| crystal | case | theory | remark | initial-state O 1s binding-energy shift (relative to its element's mean in the defect-free film) [eV] | initial-state O 1s binding-energy shift (relative to the same atom without the defect) [eV] |
|---|---|---|---|---|---|
| amorphous InGaZnO4 | O atom (bonded to 3 In and 1 Zn; 3.19 Å from the defect) at interstitial H (charge -1; as a hydroxyl; nearest metals Zn at 2.4 Å, Zn at 2.4 Å, Zn at 2.4 Å, Zn at 2.9 Å and Zn at 3.0 Å) | r²SCAN | not checked against measurements; a learned potential made the glass; metals trap two of the electrons, and in HSE06 such forms are almost never as stable as charge +1; includes a lasting rearrangement of the glass; without the cell's charged background, about 0.2 eV higher per unit of positive charge; with the core hole its sign may differ | -0.03 | 0.14 |
| amorphous In2O3 | O atom (bonded to 3 In; 2.87 Å from the defect) at interstitial H (charge -1; as H on metal; nearest metals In at 1.8 Å, In at 2.0 Å, In at 2.5 Å, In at 3.3 Å and In at 3.7 Å) | r²SCAN | not checked against measurements; a learned potential made the glass; usually not the lowest form at this charge; without the cell's charged background, about 0.2 eV higher per unit of positive charge; with the core hole its sign may differ | -0.58 | -0.04 |